Simulation summary

Task: estimate the AM05 result for nickel at the lithium position in InMgLi2 [#225] (1/16 substitution).
Answer: density of states within about 0.4 eV of the Fermi level 0.314 states/eV per atom

Task: estimate the r²SCAN+D3(BJ) result for TaS2 [#63].
Answer: density of states within about 0.4 eV of the Fermi level 0.611 states/eV per atom

Task: estimate the r2SCAN meta-GGA result for SnC [C2/m].
Answer: density of states within about 0.4 eV of the Fermi level 0.255 states/eV per atom

Q: What does r²SCAN+SOC give for a neutral palladium vacancy defect (site 2 of 3) in Sn3InPd4Ba2 [#115] (30 atoms per supercell)?
A: The density of states within about 0.4 eV of the Fermi level is 0.574 states/eV per atom.